DFT results

| crystal | space group | theory | remark | low-frequency dielectric constant |
|---|---|---|---|---|
| Tl2As2SnS6 | P-3 | PBEsol | doubtful | 19 |